According to RPBE//rev-vdW-DF2, acac loss from adsorbed RuO(acac), giving RuO* + acac*, on Ru(10-11) (acac: acetylacetonate) (remark: this method puts whole depositions too far uphill) has a reaction energy with each species adsorbed separately of -0.14 eV.

According to ωB97M-V//ωB97X-D3(BJ), the loss of AsH3 from AlCl3(AsH3) to give AlCl3 in the gas phase (remark: not checked against measurements) has a bond dissociation energy D_0 of 0.60 eV.